DFT results

the La2O(110) surface [P4/mmm, tetragonal] was studied in r2SCAN, where its work function equals 2.43 eV.
Ti2SiO5 [I41/amd] was studied in r2SCAN, where its mass that the first step takes up from ice equals 3.5 %.
NaP4N7 [C2/c, monoclinic] was studied in the Bethe-Salpeter equation (on r2SCAN's bands), where its binding energy of the lowest singlet exciton by the Bethe-Salpeter equation equals 0.586 eV, its height of the first bright exciton above the lowest singlet equals 345 meV, its separation of the lowest singlet from the first that isn't dark equals 76 meV and its height of the lowest singlet exciton above the lowest triplet equals 164.4 meV.
Pa3Rh3Sb4 [I-43d] was studied in r2SCAN, where its volume equals 22.2 Å³/atom.
Within PBEsol, the RhRuTi2(111) surface [Fm-3m, cubic] is found to have a surface energy of 2.50 J/m2.
In2BeS4 [Fd-3m, cubic] was studied in r2SCAN, where its shear modulus equals 41 GPa and its Young's modulus equals 106 GPa.
Within r2SCAN, Al2TaO4N [Pnma] is found to have a shear modulus of 102 GPa and a Young's modulus of 264 GPa.
Within r2SCAN, AlGa5Ba4O12Te [I-4, tetragonal] is found to have a shear modulus of 31 GPa and a Young's modulus of 83 GPa.